Sc–vacancy complex in HfO₂ with the vacancy on an adjacent fourfold site at Δμ(O) = −1 eV by VASP (PBEsol, Makov-Payne) -> first-electron relaxation energy 1.07 eV, optical trap energy of the first electron 2.54 eV
fourfold H beside Ge and Al in Y2O3 at Δμ(O) = −4 eV by VASP (PBEsol, Makov-Payne) -> first-electron relaxation energy 1.42 eV, optical trap energy of the first electron 2.84 eV, effective correlation energy U_eff -0.715 eV